Computed values

When an O atom (bonded to 1 In and 2 Ga; 3.46 Å from the defect) at an O vacancy (charge 0; the missing O was bonded to 1 Ga and 2 Zn; nearest metals Ga at 1.4 Å, Zn at 1.8 Å, Ga at 2.9 Å, Zn at 3.1 Å and Ga at 3.8 Å) in amorphous InGaZnO4 of low density (5.53 g/cm³) is calculated with LAK on r²SCAN geometries (remark: such values missed their lab check; a learned potential made the glass), the oxygen-17 quadrupolar coupling C_Q is 5.07 MHz.